First-principles data

When a single Ru adatom on a pseudomorphic Au overlayer two atomic layers thick on Ru(0001) is calculated with r²SCAN+rVV10 (remark: the added element's arrangement is assumed), the distance to the nearest Au atom (at the easiest hop's saddle) is 2.67 Å, the height above the clean surface's outermost atom (at the easiest hop's saddle) is 2.01 Å, the Bader charge (at the easiest hop's saddle) is 0.47 e and the magnitude of its Hirshfeld spin moment (at the easiest hop's saddle) is 2.79 μB.